{"formula": "FO3ScSr2", "sg": "P4/nmm, No. 129", "xc": "PBEsol", "E_form [eV per atom]": -3.37}
{"formula": "B4InN2P3", "sg": "R3m, No. 160", "xc": "rev-vdW-DF2", "E_form [eV per atom]": -0.21}
{"formula": "Co3Y", "sg": "R-3m, No. 166", "xc": "SevenNet-l3i5 (machine-learned potential)", "E_form [eV per atom]": -0.20}
{"formula": "HfTe", "sg": "P-6m2, No. 187", "xc": "LDA", "E_form [eV per atom]": -0.80}
{"formula": "Co2Hf3Mn", "sg": "P-3m1, No. 164", "xc": "PBEsol", "E_form [eV per atom]": -0.34}
{"formula": "GaMg2O8Ti3", "sg": "R-3m, No. 166", "xc": "optPBE-vdW", "remark": "doubtful: it includes the strain energy of another functional's geometry", "E_form [eV per atom]": -2.86}
{"formula": "Cl4GeLi2", "sg": "I4/mmm, No. 139", "xc": "BEEF-vdW", "E_form [eV per atom]": -1.29}
{"formula": "CsO2P", "sg": "P3_121, No. 152", "xc": "HSE06", "E_form [eV per atom]": -1.89}